First-principles data

We ran DFT-PBE on a calcium atom occupying a praseodymium lattice site (Ca_Pr) in Mg2Pr [Fd-3m] (12.5% Ca substitution) and found that its electronic density of states near the Fermi level (within about 0.4 eV) is 2.175 states/eV per atom, its spin polarization ratio near the Fermi energy is 60.78 %, its total magnetic moment per cell is 17.68 μB and its largest local spin magnetic moment μ_spin is 2.401 μB.